1. Li5(B2H7)2(BH4)3 in P21/c, monoclinic, species: H2, start: crystal: r2SCAN meta-GGA theoretical weight loss on complete H2 release 19.19 %